DFT results

compound; space group; functional; largest shear thickness coupling k2 [%]; largest clamped film e31f [C/m²]; largest harvesting figure [GPa]
CaWON2; P1; r2SCAN; 32.1; 4.05; 30.2
GaAlN2; I-42d; r2SCAN; 1.4; 0.44; 2.5
aluminogermanate sodalite Al3Li4Ge3O12Cl; -; r2SCAN; 2.2; 0.21; 0.89
Mo3InLiO8; P3m1; r2SCAN+U; 2.5; 0.53; 2.3
ZnLi2GeO4; Pmn21; r2SCAN; 10.3; 0.79; 9.2
Ba3ZnTiWO9; P63mc; r2SCAN; 1.0; 0.38; 0.71
PNF2; Cmc21; r2SCAN+rVV10 and r2SCAN; 1.2; 0.11; 0.4
CaSiTeO6; P312; r2SCAN; 0.7; 0.34; 1.3